Experiment gives K2O4U (I4/mmm) a formation enthalpy of -451.39 kcal/mol (298 K, solution-reaction calorimetry). With r²SCAN+D3(BJ), we obtain for K₂O₄U (I4/mmm, tetragonal) a formation energy of -2.9 eV per atom.
With DFT (LDA), we obtain for O₇Pb₂Sb₂ (Imma, orthorhombic) (remark: doubtful: it includes the strain energy of another functional's geometry) a formation energy of -1.7 eV per atom.
Calculations on SnTaSbO6 (C2) with DFT (r2SCAN) yield a formation energy of -2.1 eV per atom.
With DFT (PBEsol), we obtain for CHf₄N₃ (Pm3̄m, cubic) a formation energy of -1.7 eV per atom.
Calculations on FNSr₂ (Fd3̄m, cubic) with DFT (PBEsol) yield a formation energy of -1.9 eV per atom.
Calculations on VPdS2 (P-6m2) with DFT (PBEsol) yield a formation energy of -0.8 eV per atom.
Calculations on HgNScZr₂ (P4/mmm, tetragonal) with RPA@r²SCAN yield a formation energy of -1.0 eV per atom.
With hybrid DFT (HSE06), we obtain for Pb3Si5Ge8 (R3m) (remark: doubtful: it includes the strain energy of another functional's geometry) a formation energy of 0.2 eV per atom.
With PET-MAD-S 1.6 (machine-learned potential), we obtain for AlAsGa₂N₂ (P3m1, trigonal) a formation energy of -0.5 eV per atom.
Calculations on InSnTe₃ (P3̄1m, trigonal) with SCAN (remark: doubtful: it includes the strain energy of another functional's geometry) yield a formation energy of -0.2 eV per atom.
With MACE-MPA-0 (machine-learned potential), we obtain for Au₂Sb (Fm3̄m, cubic) a formation energy of 0.0 eV per atom.
Calculations on Li2YScSeS3 (Pm) with DFT (r2SCAN) yield a formation energy of -2.0 eV per atom.